Computed values

[ωB97M-V//ωB97X-D3(BJ)] the gas-phase dissociation Si(CH2SiMe3)Cl3⁺ → SiCl3⁺ + CH2SiMe3 (remark: not checked against measurements): dissociation energy D_0 = 2.44 eV
[ωB97M-V//ωB97X-D3(BJ)] gas-phase dissociation of the weakly bound complex CH2FCHF2⁻ into CHF2CHF and H⁻, parent molecule: 1,1,2-trifluoroethane (remark: not checked against measurements; the ion is at best metastable): dissociation energy D_0 = 3.04 eV